Calculated properties

Q: What does r²SCAN+rVV10 give for NaLi2PuBr8 in P-1, No. 2?
A: The calculated bandgap is 0.35 eV.

Q: What does r2SCAN give for Sr2Pd3Sn5 in Ibam, No. 72?
A: The number of electrons in occupied 4d states per Pd atom is 9.4, the centroid of the occupied Pd 4d PDOS (EF = 0) is -3.37 eV, the number of electrons in occupied 5s states per Sn atom is 1.5, the centroid of the occupied Sn 5s PDOS (EF = 0) is -7.42 eV, the number of electrons in occupied 5p states per Sn atom is 2.9 and the centroid of the occupied Sn 5p PDOS (EF = 0) is -2.85 eV.

Task: estimate the r²SCAN+rVV10 result for Cs4Ga2Se5 in P-1, No. 2.
Answer: elastic stiffness C11 16.7 GPa, elastic stiffness C12 15.4 GPa, elastic stiffness C13 10.8 GPa, elastic stiffness C22 31.6 GPa, elastic stiffness C23 15.9 GPa and elastic stiffness C33 29.0 GPa

Task: estimate the r2SCAN result for Ni3Pt3Al2 in Pmmm, No. 47.
Answer: bare Drude plasma energy 4.12 eV, minimum unscreened plasma energy over polarizations 4.00 eV, first (lowest) plasmon energy 18.44 eV, LSPR quality factor −ε′/ε″ (λ = 633 nm) 0.15, αs (opaque sample) 37 % and visible transmittance T_vis at a film thickness of 10 nm 15 %